First-principles data

[scalar-relativistic r2SCAN] single gas-phase pair of neutral Mo and Ba atoms, lowest electronic state found, classical scattering by the repulsive part of the potential, Ba striking Mo at rest, by laboratory energy (remark: not checked against measurements): nuclear stopping cross section (at 243 eV) = 645 eV Å², nuclear stopping cross section (at 729 eV) = 1250 eV Å², nuclear stopping cross section (at 2431 eV) = 2300 eV Å², nuclear stopping cross section (at 7294 eV) = 3740 eV Å²